DFT results

formula & case & theory & remark & net Mo deposition per ALD cycle at 100 °C [atoms/nm²] \\
\hline
Mo thermal ALD process Mo(C6H6)2/NH3/H2 on Mo(110) & doses: 10 Pa for 2 s then 100 Pa for 10 s then 100 Pa for 10 s, with 5 s purges & a mean-field microkinetic model on RPBE//rev-vdW-DF2 (worse than guessing on published processes) & this model missed its lab check; the model has no sink for the precursor's carbon, so any that stays limits growth; unlimited, CVD-like growth from an endless supply of gas, with solid Mo2C favoured & 3.9 \\